First-principles data

According to r2SCAN on HSE06 geometries, Zn substituting for Ga complexed with Mg substituting for Ga in wurtzite gallium nitride (charge 0, spin 1, about Cs symmetry, nucleus: Ga with 4 N at 1.94 to 1.95 Å, 4.91 Å from the atom with the most spin, mean of 2 alike) (remark: probably depends on the cell's size; the sign means little, as η is near 1) has a ⁶⁹Ga nuclear quadrupole coupling eQV_zz/h of 1.75 MHz.
At the PBEsol on HSE06 geometries level, Al on Ga's site next to Ti on Ga's site in β-Ga2O3 [C2/m] (charge 0, spin 1/2, on the Ga site with 6 O at a mean 2.00 Å and the Ga site with 6 O at a mean 2.00 Å, about C1 symmetry, nucleus: Ga with 4 O at 1.82 to 1.86 Å, 3.33 Å from the atom with the most spin) shows a ⁶⁹Ga nuclear quadrupole coupling eQV_zz/h of 14.6 MHz and an atomic spin population (Voronoi partitioning) of 0.002 electrons.